First-principles data

amorphous In-Ga-Zn oxide (In:Ga:Zn = 1:4:1), O vacancy (charge +1; the missing O was bonded to 3 Ga and 1 Zn; nearest metals Ga at 1.7 Å, Ga at 2.0 Å, Ga at 2.4 Å, Zn at 2.6 Å and Ga at 3.6 Å)
functional: HSE06 on r2SCAN geometries
remark: not checked against measurements; a learned potential made the glass; this form is never the stable one in HSE06
standard deviation of the whole ESR pattern from In, Ga and H hyperfine splittings: 74.8 mT
standard deviation of the whole ESR pattern from In, Ga and H hyperfine splittings (without the nucleus that adds most): 20.8 mT
participation ratio of the spin (as a share of a cell of about 170 atoms): 0.035

NiAl (space group Pm-3m), free-standing 0.79 nm diameter [100] nanowire, wire stoichiometry Al6Ni6, 12 atoms in the 1D unit cell, temperature 300 K, axial current flow
functional: RPBE on rescaled r2SCAN geometries
remark: not checked against measurements; functionals differ widely on its moments; its moments gain little, and may vanish with more k-points
ballistic conductance (Fermi level shifted by -0.2 eV): 4.97 G₀
ballistic conductance (Fermi level shifted by -0.1 eV): 5.98 G₀
ballistic conductance (Fermi level shifted by +0.1 eV): 7.71 G₀
ballistic conductance (Fermi level shifted by +0.2 eV): 7.51 G₀

a-SiO2 slab with 4.1 surface OH per nm², reaction PH3 → PH2* + H* (with the H going to the surface's O, opening one of the surface's Si-O bonds), surface cell area 1.45 nm², p = 10 Pa
functional: transition-state theory on optB88-vdW//r2SCAN+rVV10
remark: r2SCAN+rVV10 missed its lab check on sticking probabilities; one patch of a glass that a learned potential made; the slab has a lower form
Arrhenius activation energy of the reaction from the adsorbed state (250 °C): 2.36 eV
log10 of the rate constant of the reaction from the adsorbed state in s⁻¹ (250 °C): -10.9
log10 of the reverse rate constant in s⁻¹ (250 °C): 1.7
log10 of the forward rate per site in s⁻¹, ignoring the reverse reaction (250 °C): -16.8

SiH2Cl2 adsorbed on W(110), with half a layer of O in threefold hollows (2×1), coverage 0.88 per nm², intact
functional: rev-vdW-DF2
remark: not checked against measurements; at best metastable, as a reacted form is lower in r2SCAN+rVV10
adsorption energy (negative if bound): -0.42 eV

Cu(111)/w-Al0.75Sc0.25N(0001)/Cu(111) capacitor in short circuit, 8 cation monolayers, alloy ordered with zigzag chains of the minor cation, misfit taken up by straining the fcc Cu, atomically abrupt interfaces, no domain walls, numbering starts at the interface with negative polarization charge
functional: r2SCAN+rVV10
remark: not checked against measurements
density of states at the Fermi level in cation plane 1: 0.0089 per eV per cation
density of states at the Fermi level in cation plane 2: 0.0020 per eV per cation
density of states at the Fermi level in cation plane 3: 0.00017 per eV per cation
density of states at the Fermi level in cation plane 4: 4.5e-05 per eV per cation
density of states at the Fermi level in cation plane 5: 0.00015 per eV per cation
density of states at the Fermi level in cation plane 6: 0.00067 per eV per cation

gas-phase dissociative ionization e⁻ + RuMeF2 → RuMeF⁺ + F + 2 e⁻
functional: CCSD(T)//ωB97X-D3(BJ)
remark: not checked against measurements
thermochemical threshold energy at 0 K: 13.22 eV

clean (100) surface of copper, reaction HfCl4 → HfCl3* + Cl*, surface cell area 1.01 nm², p = 10 Pa
functional: transition-state theory on optB88-vdW//r2SCAN+rVV10
remark: r2SCAN+rVV10 missed its lab check on sticking probabilities
Arrhenius activation energy of the reaction from the adsorbed state (250 °C): 0.31 eV
log10 of the rate constant of the reaction from the adsorbed state in s⁻¹ (250 °C): 10.5
log10 of the reverse rate constant in s⁻¹ (250 °C): 11.4
log10 of the forward rate per site in s⁻¹, ignoring the reverse reaction (250 °C): 4.1

Si-terminated bare CoSi2(111) surface (outermost trilayer Si-Co-Si), S atom (in OS; bonded to O, and to Co and Si of the surface) of reacted SOCl2 (split into OS (on Co and Si) and 2 × Cl (on Co and Si)), 0.91 nm⁻² coverage
functional: PBEsol ΔSCF on r2SCAN+rVV10 geometries
remark: not checked against measurements; other products may be lower
core-level S 2p3/2 binding-energy shift (relative to S bonded to O and 2 Cl in gaseous SOCl2, after adding the adsorbate-free surface's work function): -5.88 eV

gaseous CoCl(CO)2, name: dicarbonylchlorocobalt
functional: binary-encounter-Bethe (BEB) theory on Hartree-Fock orbitals with an ωB97M-V threshold
remark: not checked against measurements; Hartree-Fock's electronic state may differ from DFT's
total electron-impact ionization cross section at 10 eV: 0.0545 Å²
total electron-impact ionization cross section at 12 eV: 0.313 Å²
total electron-impact ionization cross section at 15 eV: 1.29 Å²
total electron-impact ionization cross section at 20 eV: 3.01 Å²
total electron-impact ionization cross section at 30 eV: 6.21 Å²
total electron-impact ionization cross section at 50 eV: 9.34 Å²

a-InGaZnO (In:Ga:Zn = 4:2:3), O atom (bonded to 1 In, 1 Ga and 2 Zn; 2.87 Å from the defect) at an O vacancy holding one H (charge -1; as H on metal; the missing O was bonded to 3 In; nearest metals In at 1.7 Å, In at 2.1 Å, In at 2.3 Å, Ga at 3.0 Å and Zn at 3.1 Å)
functional: HSE06 on r2SCAN geometries
remark: such values missed their lab check; a learned potential made the glass; it may ionize in a larger cell; metals trap two of the electrons, and in HSE06 such forms are almost never as stable as charge +1
quadrupole coupling C_Q of ¹⁷O: 2.03 MHz

gas-phase reaction CH2F2 → CHF2 + H
functional: a collision-limit estimate on PBE0-D3(BJ) with Lindemann falloff
remark: not checked against measurements
log10 of an upper bound on the rate constant in s⁻¹ (300 °C, in 100 Pa of N2): -23.2

amorphous indium zinc oxide with an atomic In:Zn ratio of 1:1, Zn atom (bonded to 4 O; 2.74 Å from the defect) at an O vacancy (charge 0; the missing O was bonded to 1 In and 3 Zn; nearest metals Zn at 1.5 Å, Zn at 1.7 Å, Zn at 1.7 Å, Zn at 2.7 Å and In at 3.0 Å)
functional: LAK on r2SCAN geometries
remark: such values missed their lab check; a learned potential made the glass; it may ionize in a larger cell; includes a lasting rearrangement of the glass; the sign means little, as η is near 1
quadrupole coupling C_Q of ⁶⁷Zn: 18.9 MHz

amorphous indium gallium oxide with an atomic In:Ga ratio of 1:1, O atom (of a hydroxyl; neighbours Ga at 1.93 Å (which has 5 O), In at 2.12 Å (5 O); H at 0.993 Å; 0.99 Å from the defect) at interstitial H (charge +1; as a hydroxyl; nearest metals Ga at 2.4 Å, In at 2.6 Å, In at 2.6 Å, In at 2.9 Å and In at 3.2 Å)
functional: HSE06 on r2SCAN geometries
remark: such values missed their lab check; a learned potential made the glass
quadrupole coupling C_Q of ¹⁷O: 6.49 MHz
field-gradient asymmetry η: 0.47

the gas-phase reaction SbH2(NEtMe) → SbH2(NHMe) + C2H4
functional: PBE0-D3(BJ)
magnitude of the transition state's imaginary frequency: 1230 cm-1
C-H distance in the transition state (breaking bond): 1.681 Å
N-C distance in the transition state (breaking bond): 1.544 Å
N-H distance in the transition state (forming bond): 1.159 Å

BN (space group F-43m), substitutional Mg on the B site, defect conc. 1E20/cm3, q = +1, 2 unpaired e⁻, excl. free-carrier scattering
functional: PBEsol (partly with r2SCAN force constants) + T-matrix and Boltzmann transport
remark: the same calculation in r2SCAN missed its lab check on dopants that give free carriers; the defect's scattering is probably a little low; leaves out scattering by the defect's spin or reorientation; rough, as its spin state depends on the k-points
reduction of the lattice thermal conductivity at 300 K: 57 %
added thermal resistivity at 300 K: 1.6 m K/kW

perovskite phase of PbTiO3, (001) thin film, -2% in-plane biaxial strain, P4mm, pseudocubic setting with a ≤ b, single domain, clamped cell, 0 K
functional: DFT-PBEsol
remark: the same calculation in r2SCAN+rVV10 missed its lab check; the cell is polar, so this may be a frozen ferroelectric's response; r2SCAN+rVV10 missed a lab check of how strain shifts anatase's soft mode
polarization induced by 1 MV/cm (normal to the film, in the softer sense): 2.46 μC/cm²
energy density stored at 1 MV/cm (normal to the film, in the softer sense): 1.24 J/cm³

SiHCl3 adsorbed on amorphous Al2O3 with 7.2 OH per nm², coverage 0.90 per nm², reacted: split into SiOH2Cl2 (with OH from the surface, unbound) and Cl (on Al), 1 Si-Cl bond opened
functional: rev-vdW-DF2//r2SCAN+rVV10
remark: not checked against measurements; one small patch, and a learned potential made the glass; the surface is metastable, as it has a lower form; other products may be lower
reactive adsorption energy from the gas (negative if exothermic): -1.19 eV

vacuum-separated Hf0.5Zr0.5O2 (010) slab containing 4 cation planes and constructed from the non-centrosymmetric orthorhombic structure (space group Pca2_1), polarization along the c axis, alternating Hf/Zr layers, coverage of 2 H2O per 27 Å² on each surface
functional: r2SCAN+rVV10
remark: not checked against measurements
change from the bulk in the spacing between cation layers 1 and 2 (counted from the surface, mean of both faces): -1.4 %
change from the bulk in the spacing between cation layers 2 and 3 (counted from the surface, mean of both faces): 0.0 %

SrPb3 (space group Pm-3m), r2SCAN-optimized geometry
functional: r2SCAN+SOC + Boltzmann transport with a constant relaxation time
remark: the same calculation in r2SCAN missed its lab check on Hall coefficients for a constant mean free path; the lattice has imaginary phonons at 295 K in one or more functionals
ordinary weak-field Hall coefficient at 295 K (negative if electron-like): -3.21 ×10⁻¹⁰ m³/C

reaction TaCp(CO)4* → TaCp(CO)3* + CO* on Si-terminated TaSi2(10-12)
functional: harmonic transition-state theory on optB88-vdW//rev-vdW-DF2
remark: the same calculation in rev-vdW-DF2 missed its lab check on barriers; the surface itself rearranges; no saddle, and the path may rise further
log10 of the forward rate constant in s⁻¹ (200 °C): 8.8
log10 of the forward rate constant in s⁻¹ (300 °C): 9.3
log10 of the forward rate constant in s⁻¹ (400 °C): 9.7
log10 of the backward rate constant in s⁻¹ (300 °C, per site at unit coverages): -5.3

periodic anatase TiO2/ZrO2 (100) heterostructure, 2 and 1 cation planes in turn, stress-free, space group C2/m, the ideal anatase cell's axes
functional: r2SCAN+rVV10
remark: not checked against measurements
lattice constant a: 3.851 Å
lattice constant b: 3.864 Å
lattice constant c: 9.924 Å
volume per formula unit: 36.92 Å³
largest deviation of a cell angle from 90°: 0.5 degrees

an isolated pair of neutral Sr and Ba atoms, lowest electronic state found, spin-unrestricted
functional: scalar-relativistic r2SCAN
expectation value of S² (2.4 Å apart): 2.08
expectation value of S² (2.6 Å apart): 2.21
expectation value of S² (2.8 Å apart): 2.31
expectation value of S² (3 Å apart): 2.36
expectation value of S² (3.25 Å apart): 2.40
expectation value of S² (3.5 Å apart): 2.43

pristine ruthenium (0001) substrate, Ru atom (bonded to 7 C, and to 2 Ru of the surface) of intact adsorbed tricarbonyl(1,3-cyclohexadiene)ruthenium, 0.99 nm⁻² coverage
functional: RPBE ΔSCF on r2SCAN+rVV10 geometries
remark: its lab check passed, but had no case like this; at best metastable, as a reacted form is lower; less sure for a transition metal in a compound
core-level Ru 3d5/2 binding energy (from the Fermi level, calibrated to one measured line): 280.58 eV
core-level Ru 3d5/2 binding-energy shift (relative to the substrate's own line): 0.59 eV

ZrCp(NMe2)3 adsorbed on amorphous HfO2 with 6.7 OH per nm², associative (non-dissociative) adsorption at 0.84 nm⁻²
functional: HSE06-D3//r2SCAN+rVV10
remark: not checked against measurements; one small patch, and a learned potential made the glass; a bond of the surface opens
adsorption energy (negative if bound): -1.65 eV